Calculated properties

[ωB97X-D3(BJ)] gaseous RuCpH(CO)⁻, doublet, anion of: carbonyl(cyclopentadienyl)hydridoruthenium: Hirshfeld spin population on the lone H on the central Ru = 0.02, Hirshfeld spin population on the carbonyl ligand = 0.08